Calculations on tetragonal IrAsO4 (I41md) with rMS-RPBEl yield a formation energy per atom of -0.6 eV/atom.

Calculations on rhombohedral In3GaO6 (R3) with HSE (remark: doubtful: it includes the strain energy of another functional's geometry) yield a formation energy per atom of -1.7 eV/atom.

With r2SCAN+rVV10, we obtain for MgCdSn2Bi4 (I-4) (remark: doubtful: it includes the strain energy of another functional's geometry) a formation energy per atom of 0.0 eV/atom.

With LDA, we obtain for orthorhombic Zr2MgIn (Pmmm) a formation energy per atom of -0.2 eV/atom.

With GGA-PBEsol, we obtain for tetragonal TaRhNiMn (I-4m2) (remark: not the ground state) a formation energy per atom of -0.3 eV/atom.

With LDA, we obtain for tetragonal TiSnO4 (I-4m2) a formation energy per atom of -2.6 eV/atom.

With TM, we obtain for trigonal Ti3S2Se4 (P-3m1) (remark: doubtful: it includes the strain energy of another functional's geometry) a formation energy per atom of -1.3 eV/atom.

With SevenNet-l3i5 (machine-learned potential), we obtain for CuAg3In2 (P2/m) a formation energy per atom of 0.0 eV/atom.

Calculations on LiNbOsSi (F-43m) with SCAN yield a formation energy per atom of -0.6 eV/atom.

With WC, we obtain for tetragonal SrCo2As2 (I4/mmm) (remark: doubtful: it includes the strain energy of another functional's geometry) a formation energy per atom of -0.6 eV/atom.

Calculations on tetragonal MoAu6Zn (P4/mmm) with LDA (remark: doubtful: it includes the strain energy of another functional's geometry) yield a formation energy per atom of 0.2 eV/atom.

With MS1, we obtain for orthorhombic TiCuGaAl (Pmmm) (remark: doubtful: it includes the strain energy of another functional's geometry) a formation energy per atom of -0.4 eV/atom.